Computed values

Calculations on Au replacing Ti at the peak of the γ-surface path for a 1/3[-12-10] displacement on (10-10) in titanium in P6_3/mmc with r2SCAN (remark: this method probably overstates the magnetism) yield a μ(Au) at the nearest site to the fault plane of 0.03 μB and a magnetic moment of the gold atom at a site remote from the fault plane of 0.00 μB.